compound; symmetry; method; small-sphere absorption in water over the 400–700 nm range [μm²/μm³]; small-sphere absorption in water over the 700–1350 nm range [μm²/μm³]
La4PdPt2; C2/m; DFT-r2SCAN; 24; 6.6